Calculated properties

| Crystal | System | Functional | Remark | Result |
|---|---|---|---|---|
| bond scission of adsorbed CF2 that gives CF* and F* on rhodium (100) | - | r2SCAN+rVV10//rev-vdW-DF2 | not checked against measurements | ΔE_rxn (species adsorbed separately) -1.04 eV |
| Ge(111):H (1 H per top Ge) | etch step (*Ge)SiF3 + HF(g) + H2O(g) → *GeH + H2O(g) + SiF4(g) (HF breaking the last Si-Ge back bond, with H2O as the proton's relay), 1.25 nm² cell | r2SCAN+rVV10 | not checked against measurements; other bonds change too | E(separated products) − E(separated reactants) -1.12 eV; energy change on forming the adsorbed products from the separated reactants -1.57 eV; energy required to desorb both gaseous products 0.45 eV |
| amorphous SiO2 with one OH group per six Si atoms (Si36O75H6 model) | reaction Si-O + H2S → Si-SH + H-O of one molecule with one Si-O bond, at one 1.61 Å bond picked for a low transition state, with the attacked Si bonded to 4 O, and the leaving O to 2 Si at an angle of 140° to the bond | r2SCAN on r2SCAN+rVV10 geometries | the same calculation in r2SCAN+rVV10 missed its lab check on reaction energies; the glass is a bond-switching model | E(product) − E(empty glass) − E(free molecule) 0.95 eV |
| β-Si3N4(0001) with 6.0 NH2 and 6.0 NH per nm² | reaction N-GaMe2* + NH3 + NH3 → N-GaMe(NH2)* + CH4 + NH3 (co-reactant's ligand exchange; following N-H* + GaMe3 → N-GaMe2* + CH4; the grafted Ga is bonded to one N and one NH2 of the surface), 1.50 nm² cell | RPBE//r2SCAN+rVV10 | not checked against measurements; other bonds change too | E(separated products) − E(separated reactants) -1.16 eV; E_des of both gaseous products -0.45 eV |
| the reaction H2O* → OH* + H* on Ru(10-15) precovered with 1.2 dmpd per nm² | 1.69 nm² cell, dmpd: 2,4-dimethylpentadienyl | rev-vdW-DF2 | not checked against measurements | ΔE_rxn (species adsorbed separately) -0.76 eV |
| reaction Al(dmap)I* → Al(dmap)* + I* on Al-terminated Ni2Al3(10-11) | dmap: 1-dimethylamino-2-propoxide | RPBE//rev-vdW-DF2 | this method puts whole depositions too far uphill | ΔE_rxn (species adsorbed separately) -0.23 eV |
| amorphous LaAlO3 | reaction La-O + HCl → La-Cl + H-O of one molecule with one La-O bond, at one 2.43 Å bond picked as typical, with the attacked La bonded to 8 O, and the leaving O to 4 La at angles of 103°, 105° and 110° to the bond | r2SCAN on r2SCAN+rVV10 geometries | the same calculation in r2SCAN+rVV10 missed its lab check on reaction energies; a learned potential made the glass; other bonds change too; the search is unsure in glasses with a metal; the molecule falls apart with no barrier; the attacked bond doesn't fully break; includes a lasting rearrangement of the glass | E(product) − E(empty glass) − E(free molecule) 0.03 eV |
| otherwise bare Si0.5Ge0.5(001)-2×1 surface, biaxially strained by −2.0% to match the in-plane lattice of Si | reaction SiHCl2* → SiHCl* + Cl* (decomposition of an adsorbed fragment; the group's Cl moves to a surface Si atom that is three or more bonds from its site, and its Si atom bonds to a surface Si atom that is two bonds from its site) at the two atoms of one dimer (Si-SiHCl2 and Si-H), 2.36 nm² cell | r2SCAN+rVV10 | not checked against measurements; a state with two lone dangling bonds may have a lower, spin-polarized form; one random arrangement of the alloy | reaction energy ΔE -0.59 eV |
| the reaction CH3CH2CH2CH3* → CH3CH2CH2CH2* + H* on Ir(100) | - | r2SCAN+rVV10//rev-vdW-DF2 | not checked against measurements | ΔE_rxn (species adsorbed separately) -0.53 eV |
| hydroxylated (0001) slab of hexagonal La2O3 bearing 10.0 OH per square nanometer of surface | reaction O-H* + ZrCl4 → O-ZrCl3* + HCl (first ligand exchange), 1.20 nm² cell | ωB97M-V//r2SCAN+rVV10 | not checked against measurements | energy of reaction between isolated reactants and isolated products -2.75 eV; E(separated products, best site found) − E(separated reactants) -2.88 eV; pre-desorption reaction energy, from separated reactants to adsorbed products -3.30 eV; product desorption energy 0.55 eV |
| α-cristobalite SiO2(101) terminated by 4.9 non-geminal single silanol groups per nm² | reaction O-W(NtBu)2(NMe2)* + OH → O-W(NtBu)2(OH)* + NMe2 (ligand's substitution by a radical; following O-H* + W(NtBu)2(NMe2)2 → O-W(NtBu)2(NMe2)* + HNMe2; the grafted W is bonded to one O of the surface), 1.63 nm² cell | HSE06-D3(BJ)//r2SCAN+rVV10 | not checked against measurements | energy of reaction between isolated reactants and isolated products -0.93 eV; E(separated products, best site found) − E(separated reactants) -1.04 eV; pre-desorption reaction energy, from separated reactants to adsorbed products -1.63 eV; product desorption energy 0.71 eV |
| surface step MoCl4* + Si* → MoCl3* + SiCl* on the Mo/Si-terminated (110) surface of tetragonal MoSi2 | - | rev-vdW-DF2 | this method puts whole depositions too far uphill | ΔE_rxn (species adsorbed separately) 0.81 eV |
| LiF(100) | ligand transfer F* + SiH4 → H* + SiH3F, which hands H to a top Li atom (originally bonded to 5 F), 1.18 nm² cell | HSE06-D3(BJ)//r2SCAN+rVV10 | not checked against measurements; the product has a lower form | E_rxn, isolated reactants to isolated products 3.40 eV |
| reaction SiH2Cl2* → SiH2Cl* + Cl* on Si-terminated PtSi(011) (axes b < a < c) precovered with 6.3 Cl per nm² | 1.58 nm² cell | rev-vdW-DF2 | not checked against measurements; the surface itself rearranges; the layer rearranges into a higher form than its reference, and a lower one may exist | ΔE_rxn (species adsorbed separately) 0.69 eV |
| cleavage of Si3H8* into SiH3SiH2SiH2* + H* on a NiSi2(111) slab terminated by Si and pre-covered by 1.7 PF3 per nm² | 1.15 nm² cell | optB88-vdW//rev-vdW-DF2 | not checked against measurements; an adsorbed state may be short-lived | ΔE_rxn (species adsorbed separately) -0.68 eV |
| reaction Zr(CH3)Cp2Cl* + H* → ZrCp2Cl* + CH4* on Al-terminated D023-ZrAl3(110) | - | rev-vdW-DF2 | this method puts whole depositions too far uphill | ΔE_rxn (species adsorbed separately) -0.76 eV |
| bond-breaking step that turns adsorbed C2H5 into adsorbed CH3CH plus hydrogen adatom on Al/Ru-terminated RuAl(110) | - | optB88-vdW//rev-vdW-DF2 | not checked against measurements | ΔE_rxn (species adsorbed separately) -0.27 eV |
| hydrogenated silicon-rich silicon nitride (SRN, a-SiN:H, H atomic fraction 13%) represented by Si52N56H16 | reaction Si-H + NH3 → Si-NH2 + H2 of one molecule with one Si-H bond, at one 1.48 Å bond picked as typical, with the attacked Si bonded to H at 1.48, N at 1.75, N at 1.76 and Si at 2.25 Å, and the leaving H to 1 Si | rev-vdW-DF2 on r2SCAN+rVV10 geometries | the same calculation in r2SCAN+rVV10 missed its lab check on reaction energies; the glass is a bond-switching model | reaction energy (relative to the gas-phase molecule and pristine glass, by-product in the gas phase, negative if exothermic) -0.19 eV |
| a-Hf2Si2O5N2 | reaction Si-N + H2 → Si-H + H-N of one molecule with one Si-N bond, at one 1.74 Å bond picked as typical, with the attacked Si bonded to 1 O and 3 N, and the leaving N to 2 Si and 1 Hf at angles of 91° and 138° to the bond | rev-vdW-DF2 on r2SCAN+rVV10 geometries | the same calculation in r2SCAN+rVV10 missed its lab check on reaction energies; a learned potential made the glass; the search is unsure in glasses with a metal; the attacked bond doesn't fully break | E(product) − E(empty glass) − E(free molecule) 1.17 eV |
| the reaction Al(N(CH3)2)2(iPr-amd)* → Al(N(CH3)2)(iPr-amd)* + N(CH3)2* on Al-terminated NiAl(100) | iPr-amd: N,N'-diisopropylacetamidinate | optB88-vdW//rev-vdW-DF2 | this method puts whole depositions too far uphill | ΔE_rxn (species adsorbed separately) -0.58 eV |
| otherwise clean Si(001)-2×1 with rebonded SB steps | reaction SiH2CH3* → SiH2* + CH3* (decomposition of an adsorbed fragment; the group's CH3 moves to a surface Si atom that is two bonds from its site, and its Si atom bonds to a surface Si atom that is bonded to its site) at two neighbouring rebonded atoms at a step's foot (Si-SiH2CH3 and Si-H), 4.73 nm² cell | r2SCAN+rVV10 | not checked against measurements; a bare dimer is flat rather than buckled in some state; its electronic state is in doubt; the steps were kept buckled, though a level form with spins is lower in some methods | reaction energy ΔE -0.73 eV; ΔE to the best-site product found -0.96 eV |
| the reaction CH3CHCH3* → CH3CHCH2* + H* on Si/Ti-terminated C54-TiSi2(131) (axes a < b < c) | - | rev-vdW-DF2 | not checked against measurements | ΔE_rxn (species adsorbed separately) 0.14 eV |
| reaction SiHCl3* → SiHCl2* + Cl* on Ni-terminated δ-Ni2Si(100) (axes b < a < c) precovered with 5.7 Cl per nm² | 1.05 nm² cell | rev-vdW-DF2 | not checked against measurements; the layer rearranges into a higher form than its reference, and a lower one may exist | ΔE_rxn (species adsorbed separately) -0.40 eV |
| reaction TiO(CH3CH(CH3)O)3* → Ti(CH3CH(CH3)O)3* + O* on N/Ti-terminated TiN(100) | - | RPBE//rev-vdW-DF2 | this method puts whole depositions too far uphill | ΔE_rxn (species adsorbed separately) 1.11 eV |